Calculations on antipolar orthorhombic (Pbca) Hf0.5Zr0.5O2 with Ge on 6.25% of the cation sites (clamped to the polar phase's (001) plane at +2% biaxial strain, in its own lowest orientation, one quasi-random Hf15Zr15Ge2O64 cell) with r2SCAN+rVV10 yield an effective coordination number of O of 3.3 and a mean bond length of O of 2.133 Å.
Calculations on the reaction CH3CH2CH2* → CH3CH2CH* + H* on Al/Sc-terminated Al3Sc(111) with harmonic transition-state theory on RPBE//rev-vdW-DF2 yield a log10 of the forward rate constant in s⁻¹ (200 °C) of 3.1, a log10 of the forward rate constant in s⁻¹ (300 °C) of 4.8, a log10 of the forward rate constant in s⁻¹ (400 °C) of 6.0 and a log10 of the backward rate constant in s⁻¹ (300 °C, per site at unit coverages) of 2.4.
Calculations on sodium in an interstitial position ($\mathrm{Na_{i}}$) in α-quartz O$_2$Si (spin state with total moment 1 μB for defect charge 0 and 0 μB for defect charge -1, metastable form of the defect at charge -1) with hybrid DFT (HSE06) (remark: one charge is never the lowest (negative U); one vibration describes it poorly; such barriers missed their lab check, and real ones can be far lower) yield a classical capture barrier from the configuration-coordinate curves (electron capture at charge 0) of 0.18 eV, a Marcus capture barrier (electron capture at charge 0) of 0.18 eV and a Marcus capture barrier (hole capture at charge -1) of 1.33 eV.
With r2SCAN on HSE06 geometries, we obtain for interstitial H next to interstitial N in wurtzite AlN in P63mc (charge -1, spin 1/2, about Cs symmetry, nucleus: H with 1 N at 1.01 Å, part of the defect, 2.81 Å from the atom with the most spin) (remark: this charge is never the stable one) an isotropic ¹H hyperfine coupling a of 77.9 MHz, an axial ¹H hyperfine coupling b (A∥ = a + 2b) of -7.67 MHz and a net spin on the atom (in its Voronoi cell) of 0.063 electrons.
Calculations on an H atom (neighbours Ga at 2.04 Å (which has 4 O), Ga at 2.14 Å (4 O); nearest O at 2.00 and 2.09 Å) with the most spin in its sphere at interstitial H (charge 0; as H on metal; nearest metals Ga at 2.0 Å, Ga at 2.1 Å, Ga at 2.3 Å, Ga at 2.5 Å and Ga at 3.0 Å) in amorphous oxide of Ga and Zn in the atomic ratio 5:1 with HSE06 on r2SCAN geometries (remark: a learned potential made the glass; this form is never the stable one in HSE06) yield a net s spin on the atom (in its PAW sphere) of 0.294 electrons.
With CCSD(T)//ωB97X-D3(BJ), we obtain for the gas-phase conversion of SiCl$_4$ to SiCl$_3$OOH via protonolysis by H$_2$O$_2$ with release of HCl a reaction enthalpy at 298 K of -9.4 kJ/mol.
Calculations on the gas-phase reaction Ir(hfac)(cod) + H2 → IrH(cod) + Hhfac (cod: 1,5-cyclooctadiene, hfac: hexafluoroacetylacetonato) with transition-state theory on r2SCAN-D4//PBE0-D3(BJ) (remark: not checked against measurements; the saddle lies below the separated products; oxidative addition wasn't searched) yield a log10 of the rate per molecule in s⁻¹ under 100 Pa of the co-reactant (200 °C) of -12.1, a log10 of the rate per molecule in s⁻¹ under 100 Pa of the co-reactant (300 °C) of -8.0 and a log10 of the rate per molecule in s⁻¹ under 100 Pa of the co-reactant (400 °C) of -5.2.
With r2SCAN on HSE06 geometries, we obtain for a carbon–vacancy defect pair ($\mathrm{C_{Si}}$–$\mathrm{Vac_{Si}}$) in 4H-CSi (4H polytype, charge -2, spin 1, on the hexagonal site of Si and the quasi-cubic site of Si, about C1 symmetry, nucleus: Si with 4 C at 1.83 to 1.93 Å, 3.53 Å from the atom with the most spin) (remark: the isotropic part lacks core polarization) an isotropic ²⁹Si hyperfine coupling a of 14.7 MHz and an axial ²⁹Si hyperfine coupling b (A∥ = a + 2b) of 0.21 MHz.
With r2SCAN+rVV10//rev-vdW-DF2, we obtain for the reaction Ru(acac)2(CO)2* → Ru(CH3C(O)CHC(CH2)O)(acac)(CO)2* + H* on Ru(0001) precovered with 1.3 acac per nm² (1.59 nm² cell, acac: acetylacetonate) (remark: the same calculation in rev-vdW-DF2 missed its lab check on clean surfaces' barriers; the barrier may be too high, as the path starts above the reactants' lowest state; any barrier to entering the layer is left out) an energy of the transition state relative to the gas-phase reactant of -3.12 eV.
With hybrid DFT (HSE06), we obtain for interstitial H in amorphous Ga-Zn oxide (Ga:Zn = 1:5) (remark: a learned potential made the glass; probably too shallow; leaves out levels buried in the valence band) a standard deviation over sites of the filled Kohn-Sham level of H (charge -1) of 0.22 eV.
Calculations on the aqueous cleavage of the Si-H bond of Si(OSiH3)3-H (a cluster model of silicon's native oxide) by two HF (explicit solvation by 3 extra waters, 1 molar etchant in preassociated form, associative channel) with LC-ωPBE-D3(BJ)/SMD//B3LYP-D4 (remark: this method missed its lab check; the change with temperature is unreliable) yield a log10 of the Eyring rate per bond in s⁻¹ (80 °C, 1 mol/L of preassociated etchant) of -2.8.
Calculations on a shorted capacitor of polar (Pca21) ZrO2 (111) between Mo-ended MoN(0001) electrodes (6 cation planes thick, NiAs-type MoN strained to fit the film, abrupt single-domain model, polarization counted from cubic fluorite) with RPBE on r2SCAN+rVV10 geometries (remark: not checked against measurements; the film became distorted at an interface) yield an out-of-plane electric field in the film (negative if it opposes the polarization) of -1.3 MV/cm.
Calculations on AsPdS in P2$_1$3 (at the r2SCAN equilibrium geometry) with LAK + Boltzmann transport with a constant relaxation time (remark: the same calculation in r2SCAN missed its lab check on Hall coefficients for a constant mean free path; the mean Hall coefficient's sign depends on the scattering that is assumed) yield an ordinary weak-field Hall coefficient at 295 K (negative if electron-like) of -4.76 ×10⁻¹⁰ m³/C.
Calculations on the gas-phase dissociative ionization e⁻ + VMe → V + CH3⁺ + 2 e⁻ with B2GP-PLYP-D3(BJ)//ωB97X-D3(BJ) (remark: not checked against measurements; a ground state's spin is unsure) yield a thermochemical threshold energy at 0 K of 11.86 eV.
Calculations on a C atom (bonded to 3 H and C; one of 4 alike) of intact adsorbed SiH3(NiPr2) on clean MgO(100) surface (surface concentration Γ = 0.71 nm⁻²) with r2SCAN ΔSCF on r2SCAN+rVV10 geometries (remark: its lab check passed, but had no case like this) yield a core-level C 1s binding energy (from the vacuum level of the adsorbate-free surface, calibrated to one measured line) of 289.17 eV.
Calculations on an In atom (neighbours O at 2.11, 2.19, 2.19, 2.25, 2.30 and 2.44 Å; nearest metal In at 3.38 Å; 4.67 Å from the defect) at an O vacancy (charge +1; the missing O was bonded to 3 In; nearest metals In at 2.0 Å, In at 2.0 Å, In at 2.3 Å, Zn at 3.4 Å and Zn at 3.5 Å) in amorphous oxide of In and Zn in the atomic ratio 5:1 with HSE06 on r2SCAN geometries (remark: not checked against measurements; a learned potential made the glass; it may ionize in a larger cell; this method's Ga and In couplings were 30 to 70% too small in two measured radicals; the isotropic part lacks core polarization; this form is never the stable one in HSE06) yield an isotropic ¹¹⁵In hyperfine coupling of 107 MHz, a principal ¹¹⁵In hyperfine value (smallest in size) of 106 MHz, a principal ¹¹⁵In hyperfine value (middle in size) of 106 MHz and a principal ¹¹⁵In hyperfine value (largest in size) of 110 MHz.
Calculations on an ordered monolayer of the alcohol C8H18O (R-OH → RO* + ½ H2, R = octyl) on bare Cu(111) surface with optB88-vdW on rev-vdW-DF2 geometries (remark: this kind of calculation missed its lab check) yield a packing density with the lowest energy per molecule (out of 3.64, 4.55 and 5.21) of 3.64 molecules/nm².
Calculations on bilayer H-MoTe$_2$ with 3R-type AbA BcB stacking (under +4% biaxial strain, stacking listed bottom to top, anions in uppercase) with rev-vdW-DF2 with spin-orbit coupling (remark: not checked against measurements) yield a splitting of the top two valence bands at K of 91 meV and a mean electrostatic potential at the upper layer's atoms minus the lower's of -74.9 mV.
With DFT (r2SCAN), we obtain for Cl replacing Si at the coincidence heterointerface of the tetragonal polymorph of WSi$_2$, (110) face, and the Ti-terminated (111) face of TiN (substituting for Si 1.1 Å from the interface plane, one solute atom per 0.71 nm², matched at 4:9 surface cells, rotated by 0.2°, TiN strained by 1.2% and 0.4%) (remark: not checked against measurements; an idealized interface, with no sites tried inside the TiN) a segregation energy from a substitutional site in bulk WSi2 (negative if bound) of -1.49 eV.
With HSE06 on r2SCAN+rVV10 geometries, we obtain for magnesium- and titanium-codoped wurtzite AlN, with 25% and 25% of cation sites occupied, respectively (zero stress, single Al$_{24}$Mg$_{12}$Ti$_{12}$N$_{48}$ SQS, lowest-energy unconstrained switching path found, 48 f.u. reversed) a computed band gap (at the transition state) of 2.07 eV.
Calculations on an unsupported 0.75-nm-thick nanosheet with (110) faces, made of NTi in Fm$\bar{3}$m (5 monolayers) with PBEsol on rescaled r2SCAN geometries (remark: this method missed its lab check on elements' work functions) yield a work function of 3.07 eV.
Calculations on the aqueous conversion of [Ce(C6H4O2)(OH)(H2O)4] (distorted pentagonal bipyramidal, doublet, ligand bound by 2 phenolic O) to [Ce(C6H4O2)(OH)(H2O)2] (trigonal bipyramidal, doublet, ligand bound by 2 phenolic O) (balanced by liquid water; ligand, in any protonation state: catecholate) with ωB97M-V/SMD//B3LYP-D4 with no outer waters (remark: not checked against measurements) yield a standard Gibbs energy change at 25 °C of -2.2 kJ/mol.
With r2SCAN+rVV10//rev-vdW-DF2, we obtain for the elementary step Al(CH3)2Cl* + RuCl2(CO)3* → Al(CH3)2Cl2* + RuCl(CO)3* on Al-terminated RuAl(100) (remark: this method puts whole depositions too far uphill) a reaction energy (each species adsorbed separately) of -0.69 eV.
Calculations on the (102) twin boundary in MnP-type NiSi with PBEsol + Landauer transport (remark: the same calculation in r2SCAN missed its lab check on pure metals' clean boundaries) yield a specific resistance of 1.14 fΩ m², a mean electron reflection probability of 40.3 % and a Landauer conductance per area of 0.3529 ×10¹⁵ S/m².